Calculated properties

ZnCaGeSe4 (I-4) was studied in r²SCAN+D3(BJ)-ATM, where its orientationally averaged effective hole mass (harmonic average) equals 0.869 m0. Within PBEsol, Cs2SbO3F (I4mm) is found to have an orientationally averaged effective hole mass (harmonic average) of 1.465 m0, a Voigt–Reuss–Hill shear modulus of 25.37 GPa, a Hill Young's modulus EH of 62.00 GPa, an elastic constant C11 of 132.8 GPa, an elastic constant C12 of 31.33 GPa and an elastic constant C13 of 19.21 GPa.